Simulation summary

| Compound | System | Theory | Remark | Log10 of the uptake rate on H-terminated Si(110) over that on HfO2 (250 °C) | Log10 of the uptake rate on H-terminated Si(110) over that on HfO2 (400 °C) |
|---|---|---|---|---|---|
| Si(110), with one H on each top Si atom versus amorphous HfO2 with 6.7 OH per nm² | initial uptake of MoO2Cl2 after the inhibitor butanethiol (100 Pa; a layer with a one-molecule gap in each cell wherever it stays), precursor at 10 Pa | transition-state theory on HSE06-D3(BJ)//r2SCAN+rVV10 (no better than guessing on published processes) | r2SCAN+rVV10 missed its lab check on sticking probabilities; first steps on ideal surfaces, not a film's selectivity; one patch of a glass that a learned potential made; this approach missed its lab check on selectivity; uptake on H-terminated Si(110) is rough | -7.5 | -6.7 |